compound & symmetry & method & largest local d moment surviving at long times in the paramagnet [μ_B] & highest instantaneous on-site magnetic moment of the d electrons [μ_B] & quasiparticle mass enhancement \\
\hline
Cr12IrRh3 & Fm-3 & PBEsol+DMFT & 0.514 & 2.092 & 1.493 \\